We ran r2SCAN+rVV10 on CsMnBr3 (10-10) (space group No. 194) (t_film = 19.6 Å) (remark: not the ground state) and found that its largest local spin magnetic moment μ_spin is 4.607 μB.

When ZrTiNi2Ge2 (space group R3m) is calculated with PBEsol (remark: without LO-TO splitting), the top zone-centre optical mode is 292 cm^-1.

We ran PBEsol on the neutral point defect V_Zr in ZrTi2O6 (space group No. 5) (supercell of 36 atoms) and found that its calculated widest gap in the density of states around EF is 2.276 eV and its calculated HOMO-LUMO energy gap ΔEHL is 0.000 eV.

We ran HSE06 on the point defect Mn_Sn in Sr3Sn2O7 (space group No. 63) (site fraction 1/8) and found that its a-axis length is 20.42 angstrom, its cell parameter along the b axis is 5.740 angstrom, its cell parameter along the c axis is 5.678 angstrom, its average distance from the dopant site to its 6 nearest neighbors is 1.930 angstrom and its relative change in volume per atom is -1.893 %.

When Ta substituting for Hf in MgHfZrPd (space group P4mm) (1 in 8) is calculated with r2SCAN, the a-axis length is 3.259 angstrom, the cell parameter along the c axis is 7.467 angstrom, the average distance from the dopant site to its 13 nearest neighbors is 3.035 angstrom and the relative change in volume per atom is -0.431 %.

When the (010) surface of BaN3Cl (space group P21/m) (6.7 Å film) is calculated with PBEsol, the ionization potential is 5.44 eV.

When AgZnGaSe3 (space group Cm) is calculated with SevenNet-0 (machine-learned potential), the V/N is 25.2 Å3/atom.

When the neutral point defect V_Se (site 2 of 5) in Hf3Ti2Se10 (space group No. 164) (vs. pure elements, 45 atoms/cell) is calculated with optB88-vdW (remark: doubtful: it includes the strain energy of another functional's geometry), the defect formation enthalpy ΔHf is 2.05 eV.

We ran optPBE-vdW on LuHOSe (100) (space group No. 11) (t_film = 10.1 Å) and found that its ionization potential is 5.36 eV.

We ran PET-OMat-S (machine-learned potential) on Ag2CuAlTe4 (space group C2) and found that its V/N is 29.8 Å3/atom.

We ran BEEF-vdW on Na substituting for Sc in ScTe (space group P63/mmc) (1 in 16) (remark: doubtful: it includes the strain energy of another functional's geometry) and found that its substitution energy is -0.16 eV.

We ran r2SCAN+D3(BJ) on a two-dimensional crystal of NaH2I (space group No. 11) (N = 3 layers) (remark: doubtful: the cell may not be fully relaxed) and found that its calculated lowest direct bandgap is 5.304 eV.

When Ag2Cu3Al (space group No. 10) is calculated with PBEsol, the E_form is -0.04 eV/atom.

We ran PET-OMat-S (machine-learned potential) on the point defect Se_Te in V2Te (space group No. 129) (site fraction 1/8) (remark: doubtful: it includes the strain energy of another functional's geometry) and found that its substitution energy is -0.92 eV.

When PbS (010) (space group No. 11) (t_film = 4.0 Å) is calculated with HSE06, the ionization potential is 5.11 eV. In experiments on PbS (Fm-3m), the ionisation energy is 5 eV (photoemission threshold).

We ran PBEsol on the neutral point defect V_P (site 1 of 2) in In2PSb (space group No. 164) (supercell of 36 atoms) and found that its mean density of states in a window of roughly ±0.4 eV centred on EF is 0.426 states/eV per atom.

When the neutral point defect V_Al (next to 4 Ag and 8 Al) in Ag6Al5 (space group No. 8) (supercell size: 33 atoms, chemical potential limit: Al-rich) is calculated with r2SCAN+D4 (remark: doubtful: it includes the strain energy of another functional's geometry), the defect formation enthalpy ΔHf is 0.74 eV.

When Ti7Sn4 (space group No. 166) is calculated with r2SCAN, the calculated band-gap energy is 0.00 eV.

We ran MS0 on Cs2SeCl6 (110) (space group No. 225) (t_film = 14.5 Å) and found that its ionization potential is 6.85 eV.

When Cu4Mg2SiGeSe8 (space group No. 38) is calculated with r2SCAN, the average electron effective mass is 0.15 m0.

When the point defect B_Sn in alpha-SnO (site fraction 1/16) is calculated with rVV10, the substitution energy is -0.09 eV.

We ran r2SCAN on the neutral point defect V_Sn (site 4 of 4) in SrY2Sn9 (space group No. 123) (supercell of 24 atoms) and found that its mean density of states in a window of roughly ±0.4 eV centred on EF is 0.448 states/eV per atom.

When ScPd4Ga2Al (10-10) (space group No. 166) (t_film = 5.1 Å) is calculated with rev-vdW-DF2, the mean density of states in a window of roughly ±0.2 eV centred on EF is 0.388 states/eV per atom.

We ran r2SCAN on the point defect Cd_Ag in Ca2Pd3AgAs4 (space group No. 115) (site fraction 1/4) and found that its a-axis length is 4.343 angstrom, its cell parameter along the c axis is 10.45 angstrom, its average distance from the dopant site to its 4 nearest neighbors is 2.684 angstrom and its relative change in volume per atom is 0.608 %.

When In4Bi (space group No. 12) is calculated with HSE06 (remark: doubtful: it includes the strain energy of another functional's geometry), the E_form is 0.03 eV/atom.

When the neutral point defect P_Sb (site 2 of 2) in In4P2AsSb (space group No. 8) (vs. pure elements, 32 atoms/cell) is calculated with SevenNet-0 (machine-learned potential), the defect formation enthalpy ΔHf is -0.20 eV.

When SrLa4Se5 (space group No. 139) is calculated with BEEF-vdW (remark: doubtful: it includes the strain energy of another functional's geometry), the E_form is -1.99 eV/atom.

When a neutral Ni vacancy (next to 8 Al, 4 Ni and 2 Ru) in Ti2Ru3Ni2Al3 (space group P4mm) (40-atom cell, from the pure elements) is calculated with optB88-vdW (remark: doubtful: it includes the strain energy of another functional's geometry), the defect formation enthalpy ΔHf is 1.51 eV.

When the neutral point defect V_Ag in Ag2PbMnCl6 (space group No. 148) (supercell of 30 atoms) is calculated with GAM, the total magnetization of the cell is 14 μB and the largest local spin magnetic moment μ_spin is 4.505 μB.

When La2Pd4P3 (100) (space group No. 119) (t_film = 6.2 Å) is calculated with r2SCAN+SOC, the WF is 3.94 eV.

We ran PBEsol on BiInO3 (001) (space group No. 62) (t_film = 5.6 Å) and found that its calculated band-gap energy is 2.46 eV.

We ran MGGAC on the neutral point defect C_i in CoAl4 (space group No. 139) (supercell of 25 atoms) and found that its mean density of states in a window of roughly ±0.4 eV centred on EF is 0.343 states/eV per atom.